Task: estimate the r²SCAN result for RaAcS2 (R-3m).
Answer: volume 32 Å³ per atom